Simulation summary

amorphous InGaZnO₄ with a low mass density of 5.24 g cm⁻³, O atom (bonded to 2 In and 1 Zn at 1.90 to 2.12 Å), defect-free, quenched sample 2 by r²SCAN with semicore states (remark: such values missed their lab check; a learned potential made the glass) => quadrupole coupling C_Q of ¹⁷O 4.07 MHz